Computed values

DFT-r2SCAN gives a Sn-for-Hf substitution (SnHf) in monoclinic hafnium oxide [P2₁/c] (charge -2, atom: O with 3 Hf at 2.10 to 2.16 Å and 1 Sn at 2.60 Å, 2.6 Å from the defect) a net Bader charge on O in the ground state of -1.34 e and a change in O Bader charge relative to the perfect crystal of 0.01 e.

r²SCAN on r²SCAN+rVV10 geometries gives a surface O atom (bonded to H and Si, and to Al of the adsorbate; level with the adsorbate-free surface's top heavy atom) beside the adsorbed product of the step O-AlCl2* + H2O → O-AlCl(OH)* + HCl (earlier: AlCl3 monomer binds at O-H and loses Cl as HCl) on α-cristobalite SiO₂(101) surface with 4.9 single silanol groups per nm² (0.61 nm⁻² coverage) (remark: the product may have lower forms) an O Bader charge (ground state) of -1.53 e and a q_Bader(O) with the core hole (hole charge included) of -1.06 e.

DFT-r2SCAN gives interstitial Ru in alpha-Al2O3 [R-3c] (charge +2) a mean QTAIM charge q(O) of 6 atoms 2.0 Å from the centre of the defect of -1.54 e, a mean QTAIM charge q(Al) of 2 atoms 2.3 Å from the centre of the defect of 2.48 e, a mean QTAIM charge q(Al) of 6 atoms 2.9 Å from the centre of the defect of 2.51 e and an O Bader charge (one atom, 3.3 Å from the defect center) of -1.67 e.

DFT-r2SCAN gives Cd on Zn's site in wurtzite ZnO [P63mc] (charge 0) a mean QTAIM charge q(O) of 4 atoms 2.2 Å from the centre of the defect of -1.25 e, an O Bader charge (one atom, 3.2 Å from the defect center) of -1.27 e, a mean QTAIM charge q(Zn) of 10 atoms 3.3 Å from the centre of the defect of 1.27 e, a mean QTAIM charge q(O) of 2 atoms 3.8 Å from the centre of the defect of -1.27 e and a Zn Bader charge (one atom, 5.2 Å from the defect center) of 1.27 e.

DFT-r2SCAN gives an O atom (bonded to 3 Hf at 2.12 to 2.18 Å and 1 Ti at 2.25 Å; 5.1 Å from the defect's centre; 2.2 Å into the monoclinic HfO2(010) from the electrode's outer plane) at an O vacancy (4.2 Å into the monoclinic HfO2(010) from the electrode's outer plane) in a stack of m-phase HfO₂(010) film between TiN(001) contacts (remark: one small model of the interface; the stack has a lower, rebuilt form; atoms move off their sites) an O Bader charge (ground state) of -1.40 e and an increase in electron population on the core-hole atom from states within about 1 eV of the Fermi energy of -0.01.

DFT-r2SCAN gives the Li-Sn pair (LiZn–SnIn) in IGZO [P2/m] (Ga and Zn ordered in rows, charge 0, on the In site with 6 O at 2.17 to 2.23 Å, atom: O with 1 Li at 2.00 Å, 1 Sn at 2.05 Å and 2 In at 2.16 to 2.18 Å, 2.0 Å from the defect) a net Bader charge on O in the ground state of -1.29 e and a change in O Bader charge relative to the perfect crystal of -0.01 e.

DFT-r2SCAN gives the vacancy-H pair (V_Hf–Hᵢ) in HZO [Pc] (polar orthorhombic phase, Hf and Zr in alternate (001) planes, charge -1, atom: O with 1 H at 0.98 Å and 2 Zr at 2.09 to 2.17 Å, 1.0 Å from the defect) a net Bader charge on O in the ground state of -1.36 e and a change in O Bader charge relative to the perfect crystal of -0.04 e.